According to LAK ΔSCF on r2SCAN geometries, a Ga atom (neighbours O at 1.83, 1.83 and 1.86 Å; H at 1.56 Å; nearest metal Ga at 3.13 Å; 1.56 Å from the defect) at an O vacancy holding one H (charge +1; as H on metal; the missing O was bonded to 2 In and 2 Ga; nearest metals Ga at 1.6 Å, In at 2.2 Å, In at 2.3 Å, Ga at 2.6 Å and Ga at 3.6 Å) in amorphous InGaO_x (In/Ga = 1/1) (remark: not checked against measurements; a learned potential made the glass; without the cell's charged background, about 0.2 eV higher per unit of positive charge) has a Ga 2p binding energy relative to the average for gallium in the defect-free film of 0.03 eV. According to PBEsol ΔSCF on r2SCAN geometries, N on P's site next to Zn on Ga's site in zinc-blende GaP (F-43m) (charge -1, atom: Ga with 1 N at 2.01 Å and 3 P at 2.40 to 2.41 Å, 2.0 Å from the defect) (remark: such values missed their lab check, which had only other elements; one k-point can split like atoms by about 0.3 eV) has a Ga 2p BE shift vs. pristine crystal of -0.12 eV. According to LAK ΔSCF on r2SCAN geometries, a Ga atom (neighbours O at 1.84, 1.87, 1.88 and 1.90 Å; nearest metal Ga at 2.96 Å) in amorphous phase of In-Ga-Zn-O with 2:3:1 cation stoichiometry (quenched sample no. 4, free of defects) (remark: not checked against measurements; a learned potential made the glass) has a Ga 2p binding energy relative to the average for gallium in the defect-free film of 0.39 eV. According to r2SCAN ΔSCF, a Ga atom (neighbours O at 1.85, 1.88, 1.96, 2.01 and 2.17 Å; nearest metal Ga at 3.03 Å; 1.77 Å from the defect) at an O vacancy (charge +2; the missing O was bonded to 3 Ga; nearest metals Ga at 1.8 Å, Ga at 2.5 Å, Ga at 2.5 Å, Ga at 2.5 Å and Ga at 3.1 Å) in amorphous Ga$_{2}$O$_{3}$ (remark: not checked against measurements; a learned potential made the glass; includes a lasting rearrangement of the glass; without the cell's charged background, about 0.2 eV higher per unit of positive charge) has a Ga 2p binding energy relative to the average for gallium in the defect-free film of 0.72 eV. At the LAK ΔSCF on r2SCAN geometries level, a Ga atom (neighbours O at 1.90, 1.91 and 1.93 Å; H at 1.54 Å; nearest metal Ga at 2.86 Å; 1.54 Å from the defect) at interstitial H (charge -1; as H on metal; nearest metals Ga at 1.5 Å, Ga at 3.0 Å, Ga at 3.0 Å, Ga at 3.2 Å and Ga at 3.3 Å) in amorphous In-Ga oxide (In:Ga = 1:5) (remark: not checked against measurements; a learned potential made the glass; usually not the lowest form at this charge; without the cell's charged background, about 0.2 eV higher per unit of positive charge) shows a Ga 2p binding energy relative to the average for gallium in the defect-free film of -0.18 eV. At the r2SCAN ΔSCF level, a Ga atom (with a share of the trapped electrons; neighbours O at 1.88, 1.93 and 1.98 Å; H at 2.05 Å; nearest metal Ga at 2.42 Å; 1.47 Å from the defect) at an O vacancy holding one H (charge -1; as H on metal; the missing O was bonded to 3 Ga; nearest metals Ga at 1.5 Å, Ga at 1.7 Å, Ga at 2.1 Å, Zn at 3.6 Å and Ga at 3.6 Å) in amorphous Ga-Zn oxide (Ga:Zn = 2:1) (remark: not checked against measurements; a learned potential made the glass; metals trap two of the electrons; without the cell's charged background, about 0.2 eV higher per unit of positive charge) shows a Ga 2p binding energy relative to the average for gallium in the defect-free film of -0.40 eV. According to r2SCAN ΔSCF, a Ga atom (with a share of the trapped electrons; neighbours O at 1.89, 1.95 and 1.95 Å; nearest metal In at 2.66 Å; 1.56 Å from the defect) at an O vacancy holding one H (charge -1; as H on metal; the missing O was bonded to 1 In, 1 Ga and 1 Zn; nearest metals Ga at 1.6 Å, In at 1.9 Å, Zn at 1.9 Å, Ga at 3.2 Å and In at 3.5 Å) in amorphous InGaZnO4 (cooled at 3 K/ps) (remark: not checked against measurements; a learned potential made the glass; metals trap two of the electrons, and in HSE06 such forms are almost never as stable as charge +1; includes a lasting rearrangement of the glass; without the cell's charged background, about 0.2 eV higher per unit of positive charge) has a Ga 2p binding energy relative to the average for gallium in the defect-free film of -0.15 eV. At the HSE06 ΔSCF on r2SCAN geometries level, a Ga atom (with a share of the trapped electrons; neighbours O at 1.95, 1.96, 2.00 and 2.05 Å; nearest metal Ga at 2.46 Å; 1.81 Å from the defect) at an O vacancy (charge 0; the missing O was bonded to 3 Ga and 1 Zn; nearest metals Ga at 1.6 Å, Ga at 1.8 Å, Ga at 2.1 Å, Zn at 2.7 Å and Ga at 3.5 Å) in amorphous GaZnO_x (Ga/Zn = 5/1) (remark: not checked against measurements; a learned potential made the glass) shows a Ga 2p binding energy relative to the average for gallium in the defect-free film of -0.50 eV. At the LAK ΔSCF on r2SCAN geometries level, a Ga atom (with a share of the trapped electrons; neighbours O at 1.90, 1.92 and 1.93 Å; nearest metal Ga at 2.54 Å; 1.48 Å from the defect) at an O vacancy (charge 0; the missing O was bonded to 2 Ga and 1 Zn; nearest metals Ga at 1.5 Å, Ga at 1.7 Å, Zn at 2.0 Å, Zn at 3.5 Å and Ga at 3.6 Å) in amorphous phase of In-Ga-Zn-O with 1:1:2 cation stoichiometry (remark: not checked against measurements; a learned potential made the glass) shows a Ga 2p binding energy relative to the average for gallium in the defect-free film of -0.21 eV. According to LAK ΔSCF on r2SCAN geometries, a Ga atom (neighbours O at 1.85, 1.87, 1.88, 2.08 and 2.14 Å; nearest metal In at 2.99 Å) in amorphous phase of In-Ga-Zn-O with 1:2:1 cation stoichiometry (quenched sample no. 7, free of defects) (remark: not checked against measurements; a learned potential made the glass) has a Ga 2p binding energy relative to the average for gallium in the defect-free film of 0.09 eV. At the LAK ΔSCF on r2SCAN geometries level, a Ga atom (neighbours O at 1.87, 1.90, 1.93, 2.01 and 2.01 Å; nearest metal Ga at 2.80 Å; 2.31 Å from the defect) at interstitial H (charge +1; as a hydroxyl; nearest metals Ga at 2.3 Å, In at 2.7 Å, Ga at 3.1 Å, In at 3.3 Å and Ga at 3.3 Å) in amorphous InGaO_x (In/Ga = 1/2) (remark: not checked against measurements; a learned potential made the glass; without the cell's charged background, about 0.2 eV higher per unit of positive charge) shows a Ga 2p binding energy relative to the average for gallium in the defect-free film of 0.28 eV. At the HSE06 ΔSCF level, a Ga atom (bonded to 4 N at 1.94 to 1.96 Å; 3.4 Å from the defect's centre; 1.6 Å into the GaN from the interface at the N face (000-1) of GaN) at interstitial H (charge +1; 2.8 Å into the GaN from the interface at the N face (000-1) of GaN) in a stack of Al$_{0.25}$Ga$_{0.75}$N grown pseudomorphically on GaN(0001) (remark: atoms' shifts narrowly missed their lab check; one small model of the interface; the alloy is an ordered stand-in) shows a Ga 2p CLS vs. the mean BE in the defect-free GaN interior of 0.34 eV. At the LAK ΔSCF on r2SCAN geometries level, a Ga atom (neighbours O at 1.84, 1.86, 1.86 and 1.89 Å; nearest metal Ga at 3.02 Å) in amorphous In-Ga oxide (In:Ga = 2:1) (defect-free, quenched sample 8) (remark: not checked against measurements; a learned potential made the glass) shows a Ga 2p binding energy relative to the average for gallium in the defect-free film of 0.12 eV. At the PBEsol ΔSCF on HSE06 geometries level, a Ga atom (bonded to 4 O at 1.81 to 1.90 Å; 4.0 Å from the defect's centre; 3.0 Å into the amorphous InGaZnO4 from the interface) at an O vacancy with added H (charge +3; 3.0 Å into the amorphous InGaZnO4 from the interface) in a stack of a-SiO$_{2}$/a-InGaZnO$_{4}$ stack (remark: atoms' shifts narrowly missed their lab check; one small model of the interface; includes a wider rearrangement of the stack; an unsure alignment; atoms move off their sites; the passivant doesn't stay bonded at the defect) shows a Ga 2p chemical shift relative to the same atom in the absence of the defect of -0.03 eV, a contribution of initial-state effects to the gallium 2p XPS shift compared with the same atom without the defect of 0.04 eV and a Ga 2p chemical shift due to final-state effects, relative to the same atom in the defect-free system of -0.07 eV. According to LAK ΔSCF on r2SCAN geometries, a Ga atom (neighbours O at 1.84, 1.85, 1.90, 1.94 and 2.03 Å; nearest metal Zn at 2.98 Å; 2.53 Å from the defect) at interstitial H (charge +1; as a hydroxyl; nearest metals Zn at 2.4 Å, Ga at 2.5 Å, Ga at 2.5 Å, In at 2.7 Å and In at 2.8 Å) in amorphous phase of In-Ga-Zn-O with 1:4:1 cation stoichiometry (remark: not checked against measurements; a learned potential made the glass; without the cell's charged background, about 0.2 eV higher per unit of positive charge) has a Ga 2p binding energy relative to the average for gallium in the defect-free film of -0.26 eV. At the r2SCAN ΔSCF on HSE06 geometries level, a Ga atom (bonded to 5 O at 1.85 to 2.03 Å; 3.6 Å from the defect's centre; 2.3 Å into the amorphous InGaZnO4 from the interface) at Sn on Ga's site with added H (charge +2; 1.1 Å into the amorphous InGaZnO4 from the interface) in a stack of a-Al$_{2}$O$_{3}$/a-InGaZnO$_{4}$ stack (remark: atoms' shifts narrowly missed their lab check; one small model of the interface; includes a wider rearrangement of the stack) shows a Ga 2p BE shift (reference: mean peak position inside the amorphous InGaZnO$_{4}$, defect absent) of 0.27 eV. At the LAK ΔSCF on r2SCAN geometries level, a Ga atom (neighbours O at 1.85, 1.86, 1.88, 1.89 and 2.33 Å; nearest metal Ga at 2.89 Å) in amorphous phase of In-Ga-Zn-O with 1:3:2 cation stoichiometry (quenched sample no. 8, free of defects) (remark: not checked against measurements; a learned potential made the glass) shows a Ga 2p binding energy relative to the average for gallium in the defect-free film of -0.06 eV. According to HSE06 ΔSCF on r2SCAN geometries, a Ga atom (neighbours O at 1.84, 1.86, 1.88 and 1.88 Å; nearest metal Zn at 2.95 Å) in amorphous GaZnO_x (Ga/Zn = 1/5) (quenched sample no. 4, free of defects) (remark: not checked against measurements; a learned potential made the glass) has a Ga 2p binding energy relative to the average for gallium in the defect-free film of 0.17 eV. At the PBEsol ΔSCF on HSE06 geometries level, a Ga atom (bonded to 1 O at 1.85 Å and 2 N at 1.89 Å; 2.3 Å from the defect's centre; 0.8 Å into the Al0.25Ga0.75N from the interface at the Ga face (0001) of Al0.25Ga0.75N) at an N vacancy with added F (charge +2; 1.4 Å into the Al0.25Ga0.75N from the interface at the Ga face (0001) of Al0.25Ga0.75N) in a stack of Al$_{0.25}$Ga$_{0.75}$N(0001)–Al$_{2}$O$_{3}$ interface structure (remark: atoms' shifts narrowly missed their lab check; one small model of the interface; the glass has partly ordered) shows a Ga 2p chemical shift relative to the same atom in the absence of the defect of 1.53 eV, a contribution of initial-state effects to the gallium 2p XPS shift compared with the same atom without the defect of 1.50 eV and a Ga 2p chemical shift due to final-state effects, relative to the same atom in the defect-free system of 0.03 eV. At the LAK ΔSCF on r2SCAN geometries level, a Ga atom (neighbours O at 1.82, 1.83 and 1.88 Å; H at 1.63 Å; nearest metal Ga at 3.03 Å; 1.63 Å from the defect) at an O vacancy holding one H (charge -1; as H on metal; the missing O was bonded to 1 Ga and 2 Zn; nearest metals Ga at 1.7 Å, Zn at 2.0 Å, Zn at 2.3 Å, Zn at 2.8 Å and Ga at 3.6 Å) in amorphous GaZnO_x (Ga/Zn = 1/1) (remark: not checked against measurements; a learned potential made the glass; it may ionize in a larger cell; metals trap two of the electrons; without the cell's charged background, about 0.2 eV higher per unit of positive charge) shows a Ga 2p binding energy relative to the average for gallium in the defect-free film of 0.19 eV. According to LAK ΔSCF on r2SCAN geometries, a Ga atom (neighbours O at 1.84, 1.86 and 1.89 Å; H at 1.56 Å; nearest metal Zn at 2.77 Å; 1.56 Å from the defect) at an O vacancy with one H 3.8 Å away (charge -1; as H on metal; the missing O was bonded to 2 Ga and 1 Zn; the metals nearest to the vacant site are Zn at 1.7 Å, Ga at 1.8 Å, Zn at 2.1 Å, Zn at 2.4 Å and Zn at 2.8 Å) in amorphous Ga-Zn oxide (Ga:Zn = 1:2) (remark: not checked against measurements; a learned potential made the glass; metals trap two of the electrons, and in HSE06 such forms are almost never as stable as charge +1; without the cell's charged background, about 0.2 eV higher per unit of positive charge) has a Ga 2p binding energy relative to the average for gallium in the defect-free film of -0.39 eV. According to HSE06 ΔSCF on r2SCAN geometries, a Ga atom (neighbours O at 1.87, 1.88, 1.90, 1.91 and 2.15 Å; nearest metal Zn at 3.02 Å) in amorphous phase of In-Ga-Zn-O with 3:2:1 cation stoichiometry (quenched sample no. 6, free of defects) (remark: not checked against measurements; a learned potential made the glass) has a Ga 2p binding energy relative to the average for gallium in the defect-free film of -0.12 eV. At the HSE06 ΔSCF on r2SCAN geometries level, a sulfur–gallium defect pair (SAs–GaAs) in cubic GaAs (charge -1, atom: Ga with 4 Ga at 2.35 to 2.37 Å, part of the defect) (remark: such values missed their lab check, which had only other elements; one k-point can split like atoms by about 0.3 eV) shows a Ga 2p BE shift vs. pristine crystal of -2.03 eV.